{"compound": "Si-O bond breaking by F⁻(aq) in SiO2 modeled as a Si(OH)2F-OSi(OH)3 cluster", "system": "no added explicit waters, c(etchant) = 1 mol dm⁻³, via an associative pathway", "method": "ωB97M-V/SMD//B3LYP-D4", "remark": "this method missed its lab check; with so few waters the barrier may be far off", "gas-phase electronic term ΔE‡_gas of the Gibbs energy of activation at 25 °C [kJ mol⁻¹]": 57.5, "solvation contribution to the Gibbs free energy of activation (implicit solvent, 25 °C) [kJ mol⁻¹]": 12.3, "vibrational zero-point term in the activation Gibbs energy at T = 25 °C [kJ mol⁻¹]": -2.9, "thermal enthalpy term ΔH‡_therm of the Gibbs energy of activation at 25 °C [kJ mol⁻¹]": -1.3, "entropy term (-TΔS) of the free energy barrier at 25 °C [kJ mol⁻¹]": 2.3}